r²SCAN+rVV10 gives aluminum monoselenide [P63/mmc, hexagonal] a bulk modulus of 31 GPa.